compound & space group & theory & maximum refractive index over all polarization directions at a wavelength of 532 nm \\
\hline
rhombohedral Ga₂WN₄ & #148 & r2SCAN with the gap of HSE06, with independent particles & 2.46 \\
trigonal LaGaN₂ & #152 & r2SCAN with the gap of HSE06, with independent particles & 2.63 \\
orthorhombic SnTa₂O₆ & #62 & r2SCAN with the gap of HSE06, with independent particles & 2.45 \\
LiCaMgAsTe & P3m1 & r2SCAN with the gap of HSE06, with independent particles & 2.96 \\
trigonal Ba₂CaO₃ & #164 & r2SCAN with the gap of HSE06, with independent particles & 1.97 \\
CaMg2P2 & P-3m1 & r2SCAN with the gap of HSE06, with independent particles & 2.98 \\
tetragonal YGaN₂ & #122 & r2SCAN with the gap of HSE06, with independent particles & 2.67 \\
HfZrON2 & Ibca & r2SCAN with the gap of HSE06, with independent particles & 2.73 \\
monoclinic Pb₄Hf₃TiO₁₂ & #7 & r2SCAN with the gap of HSE06, with independent particles & 2.45 \\